Simulation summary

Within SevenNet-l3i5 (machine-learned potential), LaN (Fm3̄m, No. 225) (at the lattice parameters of InN) is found to have an elastic modulus C11 of 666.1 GPa, an elastic modulus C12 of 244.2 GPa and an elastic modulus C44 of -25.42 GPa.